First-principles data

A15 Nb3Os in Pm-3n, 189Os Mössbauer spectrum | r2SCAN | δ(Os) relative to the ¹⁸⁹Ir source: -1.44 mm/s | Os quadrupole interaction eQV_zz: 0.00 mm/s
Al2Ti4ON in P-3m1, trigonal | r2SCAN | bare intraband plasma frequency ħω_p: 3.06 eV | smallest principal Drude plasma energy ħω_p: 2.21 eV | lowest plasmon frequency: 15.30 eV | αs (opaque sample): 46 % | light transmittance τv of a 10 nm layer: 22 % | width of the hyperbolic frequency range: 0.00 eV